Calculated properties

Compound; Case; Method; Remark; Energy change of the surface reaction, each species adsorbed on its own [eV]
CH₃CH₂OH* → CH₃CHOH* + H* on EtCp-precovered Ir(111) (1.9 EtCp/nm²); slab area 1.61 × 10⁻¹⁴ cm² per cell; r2SCAN+rVV10//rev-vdW-DF2; not checked against measurements; -0.16
HCHO* dissociation to HCO* + H* on CH₂CHCHCH₂/Ru(0001) with 2.0 CH₂CHCHCH₂ species/nm²; slab area 1.02 × 10⁻¹⁴ cm² per cell; r2SCAN+rVV10//rev-vdW-DF2; "not checked against measurements; an adsorbed state may be short-lived"; -0.33